Crystal & Space group & Case & Method & Remark & Result \\
\hline
monoclinic HfO2 & P21/c & Na on Hf's site, net spin 3 μB at charge +2 and 2 μB at charge +1 & DD-r2SCAN & the spin is unsure; the same atoms are lower as another defect; from an extrapolated curve; such values missed their lab check & relaxation energy (charge +2, from the geometry of charge +1) 1.16 eV; Huang Rhys factor (charge +2, from the geometry of charge +1) 38 \\
beta-Si3N4 & - & interstitial hydrogen atom, total magnetization (μB): 0 for q = +1, 1 for q = 0, metastable minimum for q = +1 & r2SCAN & a lower electronic state was found; one charge is never the lowest (negative U); from an extrapolated curve; such values missed their lab check & relaxation energy (charge 0, from the geometry of charge +1) 2.53 eV \\